Computed values

## Y2HfRh2 (P4/mbm), (100) surface, 10.4 Å film
vdW-DF-cx results
work function: 2.65 eV

## Ti3MoIr2 (Cmmm), (010) surface, 13.1 Å film
DFT (LDA) results
work function: 4.13 eV

## Co2PdNi2 intermetallic, slab cut parallel to the (10-11) plane, around 9 Å in thickness, indices relative to the ordered structure's axes, outermost Pd exchanged for Pt
DFT (r2SCAN) results
work function: 4.77 eV

## calcium gallium silicide Ca3Ga4Si2 (C2/m), (001) surface, thickness t = 16.5 Å
DFT (LDA) results
work function: 3.92 eV

## La6GeTe5 (C2/m), (010) surface, thickness t = 20.2 Å
r²SCAN+rVV10 results
work function: 2.82 eV

## ZrPd2Al5 (I4/mmm), (100) surface, 8.2 Å film
DFT-PBEsol results
work function: 4.54 eV

## HfNbCSn (P-3m1), (11-20) surface, 4.9 Å film
DFT (r2SCAN) results
work function: 3.55 eV

## Pd3CuZn intermetallic (Cmcm), (110) surface, thickness t = 7.9 Å
GAM results
work function: 4.47 eV

## Hf4RhIn intermetallic (P4/mmm), (110) surface, thickness t = 6.8 Å
DFT (r2SCAN) results
work function: 4.12 eV

## Mg2Rh intermetallic (I4/mmm), (110) surface, thickness t = 8.9 Å
DFT (r2SCAN) results
work function: 4.08 eV

## K3Na3Bi2 (P3m1), (11-20) surface, 8.4 Å film
DFT-PBEsol results
remark: doubtful
work function: 2.80 eV

## InSn intermetallic (P-6m2), (11-20) surface, thickness t = 19.4 Å
DFT (r2SCAN) results
remark: doubtful: the cells may differ in a second way, such as a distortion that only some of them made, so their differences needn't come from the stated change
work function: 4.03 eV

## LuPtAl intermetallic (Pnma), (100) surface, thickness t = 10.0 Å
DFT (r2SCAN) results
work function: 2.98 eV

## La6CN2 (P-1), (110) surface, thickness t = 9.2 Å
DFT (LDA) results
work function: 2.75 eV

## BaPdCuGa2 (P4/nmm), (110) surface, 10.9 Å film
hybrid DFT (HSE06) results
work function: 3.14 eV

## RhAl8 intermetallic (I4/mmm), (100) surface, thickness t = 8.4 Å
HSEsol results
work function: 4.00 eV